Calculations on the product complex of the gas-phase ligand exchange Hf(N(CH3)2)4 + SiH2Cl2 → Hf(N(CH3)2)3Cl + SiH2ClN(CH3)2 (singlet) with ωB97X-D3(BJ) yield a r(Si–N) for the bond made in the reaction of 1.81 Å and a Si-N MBO (bond formed on reaction) of 0.84.
With B3LYP-D4/C-PCM, we obtain for the seventh transition state in the aqueous cleavage of the Si-N bond of Si(NH2)3-N(SiH3)2 (a cluster model of silicon nitride) by water (helped by H3PO4) (3 further explicit waters, etchant at 1 mol/L, associative path; at this point: Si-N breaks) a Si–N(leaving group) distance of 2.698 Å and a magnitude of the imaginary vibrational frequency of 67 cm⁻¹.
With B3LYP-D4/C-PCM, we obtain for the second transition state in the aqueous cleavage of the Si-N bond of Si(OSiH3)2(NH2)-NHSiH3 (a cluster model of silicon oxynitride) by two HF (3 further explicit waters, etchant at 1 mol/L, its parts already together, associative path; at this point: 2 H transfers) a Si–N(leaving group) distance of 1.786 Å and a magnitude of the imaginary vibrational frequency of 969 cm⁻¹.
Calculations on Int-2 in the breaking of the silicon–nitrogen bond of Si(NHSiH3)(NH2)2–NH2 (cluster model for silicon nitride) by aqueous H3PO4 with H3O⁺ (3 further explicit waters, etchant at 1 mol/L, its parts already together, associative path; at this point: adduct) with B3LYP-D4/C-PCM yield a Si–N(leaving group) distance of 1.975 Å, a new Si–O bond length of 1.689 Å and a ∠(new bond, bond to LG) of 88 °.
With ωB97X-D3(BJ), we obtain for the transition state of the gas-phase ligand exchange Hf(N(CH3)2)4 + SiH(CH3)3 → HfH(N(CH3)2)3 + Si(CH3)3(N(CH3)2) (singlet path) a length of the developing silicon–nitrogen bond of 2.04 Å and a MBO of the forming Si–N bond of 0.59.
Calculations on an intermediate of the gas-phase reaction Mo(N(CH3)2)4 + Si(NH2)4 → Mo(N(CH3)2)3(NH2) + Si(NH2)3(N(CH3)2) (singlet, with both the old and the new bonds; second reactant: a molecular model of an amino group; surface modeled: silicon nitride) with ωB97X-D3(BJ) (remark: spin-contaminated) yield a r(Si–N) for the bond made in the reaction of 1.99 Å and a Si-N MBO (bond formed on reaction) of 0.71.
Calculations on the gas-phase proton-transfer reaction SiH3N(CH3)2 + (CH3)3CNH2 → SiH3NHC(CH3)3 + HN(CH3)2 with ωB97X-D3(BJ) yield an interatomic distance R(Si-N) of the newly created bond in the first product of 1.72 Å, a Mayer bond order of the first product's new silicon–nitrogen bond of 1.12, a net atomic charge of Si in the first product by Hirshfeld partitioning of 0.33 e, a length of the new hydrogen–nitrogen bond in the second reaction product of 1.01 Å and a MBO(H–N) for the new bond in the second product of 0.98.
Calculations on the gas-phase ligand exchange SiF4 + Si(CH3)3(N(CH3)2) → SiF3N(CH3)2 + SiF(CH3)3 with ωB97X-D3(BJ) yield an interatomic distance R(Si-N) of the newly created bond in the first product of 1.67 Å, a Mayer bond order of the first product's new silicon–nitrogen bond of 1.26, a net atomic charge of Si in the first product by Hirshfeld partitioning of 0.60 e, a length of the new silicon–fluorine bond in the second reaction product of 1.62 Å, a MBO(Si–F) for the new bond in the second product of 1.07 and a Hirshfeld charge of the silicon atom in the second product of 0.45 e.
With B3LYP-D4/C-PCM, we obtain for transition state 3 of Si-N scission in the silicon nitride model cluster Si(NH2)3-NH2 by F⁻ in water (6 further explicit waters, etchant at 1 mol/L, associative path; at this point: Si-N breaks) a Si–N(leaving group) distance of 2.881 Å and a magnitude of the imaginary vibrational frequency of 85 cm⁻¹.
Calculations on the second transition state in the aqueous cleavage of the Si-N bond of Si(NH2)3-NH2 (a cluster model of silicon nitride) by HF2⁻ (6 further explicit waters, etchant at 1 mol/L, associative path; at this point: Si-N breaks) with B3LYP-D4/C-PCM yield a Si–N(leaving group) distance of 2.989 Å and a magnitude of the imaginary vibrational frequency of 105 cm⁻¹.
With B3LYP-D4/C-PCM, we obtain for the second intermediate in the aqueous cleavage of the Si-N bond of Si(NH2)2(OH)-NHSiH3 (a cluster model of silicon nitride) by OH⁻ (6 further explicit waters, etchant at 1 mol/L, associative path; at this point: adduct) a Si–N(leaving group) distance of 1.764 Å.
Calculations on the first transition state in the aqueous cleavage of the Si-N bond of SiF2-NH in the ring SiF2NH(SiH2NH)3 (a cluster model of silicon nitride) by H3PO4 (3 further explicit waters, etchant at 1 mol/L, associative path; at this point: Si-O forms and H transfer) with B3LYP-D4/C-PCM yield a Si–N(leaving group) distance of 1.693 Å, a magnitude of the imaginary vibrational frequency of 127 cm⁻¹, a r(Si–O, forming) of 2.358 Å and an angle between the forming bond and the leaving-group bond of 79 °.
With B3LYP-D4/C-PCM, we obtain for the fifth transition state in the aqueous cleavage of the Si-N bond of SiF3-N(SiH3)2 (a cluster model of silicon nitride) by H3PO4 (2 further explicit waters, etchant at 1 mol/L, associative path; at this point: H transfer) a Si–N(leaving group) distance of 1.994 Å and a magnitude of the imaginary vibrational frequency of 234 cm⁻¹.
Calculations on the third transition state in the aqueous cleavage of the Si-N bond of Si(NHSiH3)3-NH2 (a cluster model of silicon nitride) by NH3 (3 further explicit waters, etchant at 1 mol/L, associative path; at this point: Si-N forms) with B3LYP-D4/C-PCM yield a Si–N(leaving group) distance of 2.025 Å, a magnitude of the imaginary vibrational frequency of 70 cm⁻¹, a r(Si–N, forming) of 2.794 Å and an angle between the forming bond and the leaving-group bond of 82 °.
Calculations on TS1 for aqueous NH3-assisted Si–N hydrolysis of the SiCN model cluster Si(CH3)(NH2)2-NHSiH3 (3 further explicit waters, etchant at 1 mol/L, associative path; at this point: Si-O forms and H transfer) with B3LYP-D4/C-PCM yield a Si–N(leaving group) distance of 1.752 Å, a magnitude of the imaginary vibrational frequency of 835 cm⁻¹, a r(Si–O, forming) of 2.058 Å and an angle between the forming bond and the leaving-group bond of 82 °.
Calculations on TS1 of Si-N scission by HF(aq) (silicon nitride modeled as the cluster SiF3-NHSiH3) (1 further explicit water, etchant at 1 mol/L, associative path; at this point: Si-F forms and H transfer) with B3LYP-D4/C-PCM yield a Si–N(leaving group) distance of 1.683 Å, a magnitude of the imaginary vibrational frequency of 207 cm⁻¹, a r(Si–F, forming) of 2.195 Å and an angle between the forming bond and the leaving-group bond of 82 °.